{"compound": "the reaction RuCl2(CO)3* → RuCl2(CO)2* + CO* on Al-terminated RuAl(100) precovered with 3.7 C2H5 per nm²", "system": "1.07 nm² cell", "method": "harmonic transition-state theory on r²SCAN+rVV10//rev-vdW-DF2", "remark": "the same calculation in rev-vdW-DF2 missed its lab check on clean surfaces' barriers; the layer rearranges into a higher form than its reference, and a lower one may exist; may be too fast, as any rise to the separated fragments isn't counted", "log10 of the forward rate constant in s⁻¹ (200 °C)": 3.3, "log10 of the forward rate constant in s⁻¹ (300 °C)": 4.8, "log10 of the forward rate constant in s⁻¹ (400 °C)": 5.8}
{"compound": "Al(N(CH3)2)2I(a) → Al(N(CH3)2)2(a) + I(a) on Al/Cu-terminated η2-CuAl(001) in the b < c < a setting", "method": "harmonic transition-state theory on RPBE//rev-vdW-DF2", "log10 of the forward rate constant in s⁻¹ (200 °C)": 6.4, "log10 of the forward rate constant in s⁻¹ (300 °C)": 7.6, "log10 of the forward rate constant in s⁻¹ (400 °C)": 8.4, "log10 of the backward rate constant in s⁻¹ (300 °C, per site at unit coverages)": 6.8, "log10 of the reaction probability per collision from the gas (300 °C)": -0.1}
{"compound": "C6H6* → cyclo[CCHCHCHCHCH]* + H* on the Pt(111) surface", "method": "harmonic transition-state theory on optB88-vdW//rev-vdW-DF2", "remark": "the same calculation in rev-vdW-DF2 missed its lab check on barriers", "log10 of the forward rate constant in s⁻¹ (200 °C)": -2.3, "log10 of the forward rate constant in s⁻¹ (300 °C)": 0.5, "log10 of the forward rate constant in s⁻¹ (400 °C)": 2.5, "log10 of the backward rate constant in s⁻¹ (300 °C, per site at unit coverages)": 7.5, "log10 of the reaction probability per collision from the gas (300 °C)": -1.7}
{"compound": "the reaction CH3CH(CH3)OH* → CH3CH(CH2)OH* + H* on Ru(0001) precovered with 2.5 acac per nm²", "system": "1.59 nm² cell, acac: acetylacetonate", "method": "harmonic transition-state theory on RPBE//rev-vdW-DF2", "remark": "may be too fast, as any rise to the separated fragments isn't counted; the reactant is unbound in this method, so this means little", "log10 of the forward rate constant in s⁻¹ (200 °C)": 3.0, "log10 of the forward rate constant in s⁻¹ (300 °C)": 4.7, "log10 of the forward rate constant in s⁻¹ (400 °C)": 5.8}
{"compound": "Mo(acac)3* → Mo(acac)2* + acac* on acac-modified Mo(110) (acac coverage 1.1 nm⁻²)", "system": "1.75 nm² cell, acac: acetylacetonate", "method": "harmonic transition-state theory on optB88-vdW//rev-vdW-DF2", "remark": "the same calculation in rev-vdW-DF2 missed its lab check on clean surfaces' barriers; the layer rearranges into a higher form than its reference, and a lower one may exist; the barrier may be far too high, as the path may not begin at the reactant's lowest pose; close to its periodic image, so may depend on the cell's size; the search may have missed a lower arrangement of the layer; no saddle, and the path may rise further; may be too fast, as any rise to the separated fragments isn't counted", "log10 of the forward rate constant in s⁻¹ (200 °C)": 6.8, "log10 of the forward rate constant in s⁻¹ (300 °C)": 7.9, "log10 of the forward rate constant in s⁻¹ (400 °C)": 8.7}
{"compound": "reaction Hf(CH3O)(MeCp)2(CH3)* → Hf(CH3O)(MeCp)2(CH2)* + H* on Hf/N-terminated HfN(100)", "method": "harmonic transition-state theory on optB88-vdW//rev-vdW-DF2", "remark": "the same calculation in rev-vdW-DF2 missed its lab check on barriers", "log10 of the forward rate constant in s⁻¹ (200 °C)": 2.8, "log10 of the forward rate constant in s⁻¹ (300 °C)": 4.6, "log10 of the forward rate constant in s⁻¹ (400 °C)": 5.8, "log10 of the backward rate constant in s⁻¹ (300 °C, per site at unit coverages)": 4.7, "log10 of the reaction probability per collision from the gas (300 °C)": 0.0}
{"compound": "the reaction Ir(CH2CHCH2)3* → Ir(CH2CHCH2)2(CH2CHCH)* + H* on Ir(111) precovered with 7.4 O per nm²", "system": "1.61 nm² cell", "method": "harmonic transition-state theory on optB88-vdW//rev-vdW-DF2", "remark": "the same calculation in rev-vdW-DF2 missed its lab check on clean surfaces' barriers; the barrier may be too low, as DFT didn't follow the whole path; may be too fast, as any rise to the separated fragments isn't counted", "log10 of the forward rate constant in s⁻¹ (200 °C)": 4.0, "log10 of the forward rate constant in s⁻¹ (300 °C)": 5.6, "log10 of the forward rate constant in s⁻¹ (400 °C)": 6.8}
{"compound": "reaction Al(CH3CH(CH2)CH3)2(Me-amd)* → Al(CH3CH(CH2)CH3)(Me-amd)* + CH3CH(CH2)CH3* on Al/Cu-terminated θ-CuAl2(101)", "system": "Me-amd: N,N'-dimethylacetamidinate", "method": "harmonic transition-state theory on r²SCAN+rVV10//rev-vdW-DF2", "remark": "the same calculation in rev-vdW-DF2 missed its lab check on barriers", "log10 of the forward rate constant in s⁻¹ (200 °C)": 9.5, "log10 of the forward rate constant in s⁻¹ (300 °C)": 10.1, "log10 of the forward rate constant in s⁻¹ (400 °C)": 10.4, "log10 of the backward rate constant in s⁻¹ (300 °C, per site at unit coverages)": 4.1, "log10 of the reaction probability per collision from the gas (300 °C)": 0.0}
{"compound": "reaction Rh(acac)(cod)* + O* → Rh(acac)* + cyclo[CH(O)CH2CH2CHCHCH2CH2CH]* on Rh(100)", "system": "acac: acetylacetonate, cod: 1,5-cyclooctadiene", "method": "harmonic transition-state theory on optB88-vdW//rev-vdW-DF2", "remark": "the same calculation in rev-vdW-DF2 missed its lab check on barriers; close to its periodic image, so may depend on the cell's size; only an estimate, as no saddle converged", "log10 of the forward rate constant in s⁻¹ (200 °C, per site at unit coverages)": -9.7, "log10 of the forward rate constant in s⁻¹ (300 °C, per site at unit coverages)": -5.7, "log10 of the forward rate constant in s⁻¹ (400 °C, per site at unit coverages)": -3.0, "log10 of the backward rate constant in s⁻¹ (300 °C, per site at unit coverages)": -1.3}
{"compound": "splitting of chemisorbed CH3C(CH)CH3 into adsorbed CH3C(C)CH3 and a hydrogen adatom on Si-terminated Mo5Si3(110)", "method": "harmonic transition-state theory on r²SCAN+rVV10//rev-vdW-DF2", "remark": "the same calculation in rev-vdW-DF2 missed its lab check on barriers", "log10 of the forward rate constant in s⁻¹ (200 °C)": 6.5, "log10 of the forward rate constant in s⁻¹ (300 °C)": 7.8, "log10 of the forward rate constant in s⁻¹ (400 °C)": 8.7, "log10 of the backward rate constant in s⁻¹ (300 °C, per site at unit coverages)": 3.6}
{"compound": "decomposition of Ti(CH3)Cl3* to Ti(CH3)Cl2* + Cl* over silicon-terminated C54 TiSi2(111) with additional preadsorbed silicon (8.8 atoms/nm²)", "system": "1.36 nm² of surface per periodic cell", "method": "harmonic transition-state theory on RPBE//rev-vdW-DF2", "remark": "may be too fast, as any rise to the separated fragments isn't counted; the reactant is unbound in this method, so this means little", "log10 of the forward rate constant in s⁻¹ (200 °C)": 8.5, "log10 of the forward rate constant in s⁻¹ (300 °C)": 9.2, "log10 of the forward rate constant in s⁻¹ (400 °C)": 9.7}
{"compound": "the reaction Ni(iPr-amd)2* → Ni(iPr-amd)* + iPr-amd* on Ni/Si-terminated NiSi(111) precovered with 2.6 H per nm²", "system": "1.54 nm² cell, iPr-amd: N,N'-diisopropylacetamidinate", "method": "harmonic transition-state theory on rev-vdW-DF2", "remark": "this method missed its lab check on clean surfaces' barriers; the layer rearranges into a higher form than its reference, and a lower one may exist; may be too fast, as any rise to the separated fragments isn't counted", "log10 of the forward rate constant in s⁻¹ (200 °C)": 11.7, "log10 of the forward rate constant in s⁻¹ (300 °C)": 11.8, "log10 of the forward rate constant in s⁻¹ (400 °C)": 12.0, "log10 of the reaction probability per collision from the gas (300 °C, if the layer doesn't block it)": 0.0}
{"compound": "reaction C2H5* → C2H4* + H* on Al-terminated D023-ZrAl3(110)", "method": "harmonic transition-state theory on optB88-vdW//rev-vdW-DF2", "remark": "the same calculation in rev-vdW-DF2 missed its lab check on barriers", "log10 of the forward rate constant in s⁻¹ (200 °C)": 0.4, "log10 of the forward rate constant in s⁻¹ (300 °C)": 2.6, "log10 of the forward rate constant in s⁻¹ (400 °C)": 4.1, "log10 of the backward rate constant in s⁻¹ (300 °C, per site at unit coverages)": 3.2}
{"compound": "splitting of chemisorbed CH3CH(CH3)CH3 into adsorbed CH3CH(CH2)CH3 and a hydrogen adatom on Al-terminated Ni2Al3(10-11)", "method": "harmonic transition-state theory on RPBE//rev-vdW-DF2", "remark": "the reactant is unbound in this method, so this means little", "log10 of the forward rate constant in s⁻¹ (200 °C)": -0.1, "log10 of the forward rate constant in s⁻¹ (300 °C)": 2.0, "log10 of the forward rate constant in s⁻¹ (400 °C)": 3.5}
{"compound": "the reaction SiH3Cl* → SiH2Cl* + H* on Ni-terminated δ-Ni2Si(100) (axes b < a < c) precovered with 5.7 Cl per nm²", "system": "1.05 nm² cell", "method": "harmonic transition-state theory on optB88-vdW//rev-vdW-DF2", "remark": "the same calculation in rev-vdW-DF2 missed its lab check on clean surfaces' barriers; the layer rearranges into a higher form than its reference, and a lower one may exist; the barrier may be too high, as the path starts above the reactants' lowest state", "log10 of the forward rate constant in s⁻¹ (200 °C)": 9.1, "log10 of the forward rate constant in s⁻¹ (300 °C)": 9.8, "log10 of the forward rate constant in s⁻¹ (400 °C)": 10.3}
{"compound": "splitting of chemisorbed AlH2(CH3) into adsorbed AlH(CH3) and a hydrogen adatom on Al-terminated NiAl(100)", "method": "harmonic transition-state theory on rev-vdW-DF2", "remark": "this method missed its lab check on barriers", "log10 of the forward rate constant in s⁻¹ (200 °C)": 9.5, "log10 of the forward rate constant in s⁻¹ (300 °C)": 10.2, "log10 of the forward rate constant in s⁻¹ (400 °C)": 10.7, "log10 of the backward rate constant in s⁻¹ (300 °C, per site at unit coverages)": 8.6, "log10 of the reaction probability per collision from the gas (300 °C)": 0.0}